Simulation summary

transition-state theory on r2SCAN+rVV10 run on OH-covered amorphous SiO₂ (4.1 nm⁻²), etch step (*O)3SiF + HF(g) → (*O)2SiF2 + *OH (HF breaking the Si-O back bond), Si site with initial d(Si–F) = 1.58 Å and d(Si–O) = 1.60, 1.61, 1.63 Å, 1.45 nm² supercell (remark: this method missed its lab check on barriers; one patch of a glass that a learned potential made; one site of one small amorphous model; the reference surface relaxed to a lower form; the surface is metastable, as it has a lower form) finished: log10 of the rate constant of crossing the barrier in s⁻¹ (from the adsorbed state, 25 °C) = -9.8, log10 of the rate constant of crossing the barrier in s⁻¹ (from the adsorbed state, 250 °C) = -0.2, log10 of the rate constant of crossing the barrier in s⁻¹ (from the adsorbed state, 600 °C) = 5.0
transition-state theory on HSE06-D3(BJ)//r2SCAN+rVV10 with a ωB97M-V cluster correction run on H-terminated Si(110) (one H per surface Si atom), etch step (*Si)(*SiH)2SiF + HF(g) + NH3(g) → (*SiH)2SiF2 + *SiH + NH3(g) (HF breaking the Si-Si back bond, with NH3 as the proton's relay), 1.25 nm² surface cell (remark: r2SCAN+rVV10 missed its lab check on barriers; the saddle may be that of another motion; this method's largest rise lies between other states) finished: log10 of the rate constant of crossing the barrier in s⁻¹ (from the adsorbed state, 25 °C) = -7.9, log10 of the rate constant of crossing the barrier in s⁻¹ (from the adsorbed state, 250 °C) = 0.1, log10 of the rate constant of crossing the barrier in s⁻¹ (from the adsorbed state, 600 °C) = 4.3
transition-state theory on HSE06-D3(BJ)//r2SCAN+rVV10 with a CCSD(T) cluster correction run on β-Si3N4(0001) with 6.0 NH2 and 6.0 NH per nm², etch step (*N)2(*NH)SiF + HF(g) → (*N)2SiF2···*NH2 (HF adding across the Si-N back bond (to *NH); biaxially strained by -4%), 1.38 nm² cell (remark: r2SCAN+rVV10 missed its lab check on barriers; a lower path may exist) finished: log10 of the rate constant of crossing the barrier in s⁻¹ (from the adsorbed state, 25 °C) = -21.6, log10 of the rate constant of crossing the barrier in s⁻¹ (from the adsorbed state, 250 °C) = -7.0, log10 of the rate constant of crossing the barrier in s⁻¹ (from the adsorbed state, 600 °C) = 0.8
transition-state theory on RPBE//r2SCAN+rVV10 run on Ge(100) 2×1 with each dimer SH-capped on one atom and H-capped on the other, the SH-capped atoms all on the same side of the row, etch step (*Ge)2(*GeH)Ge(SH) + HF(g) + H2O(g) → (*Ge)(*GeH)GeF(SH) + *GeH + H2O(g) (HF breaking the Ge-Ge back bond, with H2O as the proton's relay), the site Ge atom begins bonded to S at 2.26 Å and to Ge at 2.45, 2.46, 2.50 Å, 1.28 nm² lateral cell (remark: r2SCAN+rVV10 missed its lab check on barriers) finished: log10 of the rate constant of crossing the barrier in s⁻¹ (from the adsorbed state, 25 °C) = -22.9, log10 of the rate constant of crossing the barrier in s⁻¹ (from the adsorbed state, 250 °C) = -8.3, log10 of the rate constant of crossing the barrier in s⁻¹ (from the adsorbed state, 600 °C) = -0.5